Simulation summary

BeLi2Si [P63/mmc, #194] by DFT-PBE → net magnetization 0.0 μB/atom
Ba2O6PbPo [C2/m, #12] by DFT-HSE06 → theoretical E_gap 0.9 eV
cinnabar-type mercuric selenide [P3121, #152] by DFT-HSE06 → theoretical direct band gap 1.33 eV; vs lab value: HgSe (F-43m): band gap = 0.0 eV (zero-gap material)
AgBiCs2F6 [Fm-3m, #225] by a fit to the RPA's screening (on r2SCAN's bands) → range-separation parameter of the model dielectric function 1.30 Å⁻¹
Li8O10Sb2 [P-1, #2] by DFT-r2SCAN → enthalpy of formation -1.9 eV atom⁻¹
AlCaO5Ta [C2/c, #15] by DFT-r2SCAN → theoretical E_gap 4.5 eV
B6Mg2V [R-3m, #166] by DFT-r2SCAN → net magnetization 0.0 μB/atom
CoMnO5Sr2 [Pmc21, #26] by DFT-r2SCAN → volumetric mass density 5.18 g/cm3, E_hull (compound itself excluded from the hull) 42 meV/atom, cohesive energy 5.24 eV atom⁻¹
Ni3Si6Y2 [Cmmm, #65] by DFT-r2SCAN → enthalpy of formation -0.7 eV atom⁻¹
Co2NiBe5 [P4/mmm] by DFT-r2SCAN → volumetric mass density 5.48 g/cm3, E_hull (compound itself excluded from the hull) 46 meV/atom, cohesive energy 4.38 eV atom⁻¹, density of states at the Fermi energy 0.38 per eV per atom
I9K4Rb5 [P4/m, #83] by r2SCAN+rVV10 → theoretical E_gap 4.0 eV
CdNiO6Pt2 [Cmmm, #65] by DFT-r2SCAN → enthalpy of formation -0.9 eV atom⁻¹
EuH2Si [Pnma, #62] by DFT-HSE06 → theoretical E_gap 0.0 eV
MnNi2Cd [Fm-3m] by DFT-r2SCAN → net magnetization 1.3 μB/atom
AgCa2LiSr [Amm2, #38] by DFT-r2SCAN → enthalpy of formation -0.1 eV atom⁻¹
Cr2GaO8W [Imm2, #44] by the learned potential PET-OMATPES, at its own relaxed structure and not DFT's → mean atomic volume of the MLFF-optimized structure 10.19 Å³/atom, formation energy from a machine learning potential at its own optimized geometries -2.233 eV atom⁻¹, energy relative to competing phases from a machine-learning potential at its own optimized geometries 25 meV/atom
F2KOW [I212121, #24] by r2SCAN+rVV10 → net magnetization 0.0 μB/atom
ScSe8Ti3 [P-3m1, #164] by DFT-r2SCAN → net magnetization 0.0 μB/atom
Cu2Li4Se3 [P-3m1, #164] by r2SCANh → cell volume per atom 17 Å³/atom
K3Ba(C2)(CN)3 [Amm2] by DFT-r2SCAN → volumetric mass density 2.16 g/cm3, E_hull (compound itself excluded from the hull) 204 meV/atom, cohesive energy 5.00 eV atom⁻¹
La2O11Ti4 [C2/m, #12] by DFT-r2SCAN → enthalpy of formation -3.5 eV atom⁻¹
Li2SrEuF6 [Fm-3m] by DFT-r2SCAN → theoretical E_gap 1.5 eV
Ruddlesden-Popper strontium orthotitanate by r2SCAN+rVV10 → volumetric mass density 5.06 g/cm3, E_hull (compound itself excluded from the hull) -10 meV/atom, cohesive energy 6.30 eV atom⁻¹; vs lab value: density = 4.7 g/cm³
Rb2MnS2 [Ibam] by DFT-r2SCAN → largest atomic magnetic moment 4.09 μB, μ0M 0.00 T, energy of the lowest non-ferromagnetic order relative to the ferromagnetic state -174 meV per magnetic atom